First-principles data

Fe₃Lu₂Ru₃Si₄ (P2/m) | r2SCAN+rVV10 | near-Fermi-level density of states (DOS, window half-width ≈ 0.4 eV): 0.611 states/eV per atom | DOS spin polarization near EF: -40.32 % | largest local magnetic moment (spin contribution): 1.981 μB
MoTi (Cmmm), -1.6% axial strain in the [010] direction | SevenNet-l3i5 (machine-learned potential) (remark: without LO-TO splitting) | top zone-centre optical mode: 225 cm^-1
CuGaO₈W₂ (P2), -1.2% axial strain in the [001] direction | PBE | theoretical Eg (direct): 0.686 eV
silicon dioxide (SiO₂) (Fd-3m), biaxially strained by -1% in the (111) plane | non-SCC DFTB (tight binding) | lowest optical phonon frequency at Γ (imaginary shown as negative): -135.4 cm^-1
Cd₃Na₂Se₄ (P-43m) | PBEsol | density: 4.646 g/cm^3 | ⟨dNN⟩: 2.706 angstrom | unit-cell edge length a: 6.299 angstrom | avg. NN distance at the Se site (5 neighbors): 2.720 angstrom
CdMgO₄Pb₂ (P4mm) | HSE06@PBE | theoretical energy gap: 2.11 eV
Mn₃NZn (Pm-3m) | r2SCAN (remark: not the ground state) | near-Fermi-level density of states (DOS, window half-width ≈ 0.2 eV): 0.471 states/eV per atom | DOS spin polarization near EF: -27.76 % | largest local magnetic moment (spin contribution): 3.210 μB; vs measured: ordered moment = 0.617 μB (cubic, for Mn, 4.2 K, Mn I site)
Cl₆InK₃ (Fm-3m) | HSE06@PBE | theoretical Eg (direct): 5.106 eV
Sm2CoNi2Ga9 (Cmcm) | PBE | unit-cell edge length a: 12.91 angstrom | lattice parameter b: 7.492 angstrom | unit-cell parameter c: 9.484 angstrom
AlGaIn₂S₆ (R3), R3 ordering, 12% unlike pairs | PBEsol | average volume per atom: 19.7 Å^3/atom
AuCuSn (I4/mmm) | PBE | average volume per atom: 18.8 Å^3/atom
RuSiV (F-43m) | MACE-MPA-0 (machine-learned potential) (remark: without LO-TO splitting) | top zone-centre optical mode: 292 cm^-1